DFT results

vacuum-separated HfO₂ (011) slab containing 8 cation planes and constructed from the non-centrosymmetric orthorhombic structure (space group Pca2_1), polar axis c, with 1 × (O replaced by N on the positive face and H⁺ added on the negative face) per 37 Å² cell
functional: HSE06 on r2SCAN+rVV10 geometries
remark: not checked against measurements; sensitive to the arrangement of H; the k-mesh can miss a band edge
surface ionization energy at the positive end of the polarization: 6.53 eV
ionisation energy I of the surface with negative bound charge: 6.18 eV
EA of the positively polarized surface: 1.66 eV
electron affinity χ of the negatively poled surface: 1.31 eV
calculated band gap (counting any surface states): 4.87 eV